## Sr2Co6AlGa3 intermetallic (P-6m2)
PBEsol results
density of states within about 0.4 eV of the Fermi level: 1.130 states/eV per atom
spin polarisation near the Fermi level: -54.36 %
shear modulus (Hill average): 61.12 GPa
Young's modulus (Hill average): 155.9 GPa
highest zone-centre vibration of the computed cell: 372.9 cm⁻¹
largest spin moment on one atom: 0.826 μB

## titanium tantalum niobium nitride (TiTa3Nb2N6) (R32)
BEEF-vdW results
density of states within about 0.4 eV of the Fermi level: 0.295 states/eV per atom

## Li2AgCu2 (I4/mmm)
HSE06 results
density of states within about 0.4 eV of the Fermi level: 0.239 states/eV per atom
highest zone-centre vibration of the computed cell: 388.1 cm⁻¹

## WC-type niobium(III) nitride (P-6m2)
OFR2 results
density of states within about 0.4 eV of the Fermi level: 0.140 states/eV per atom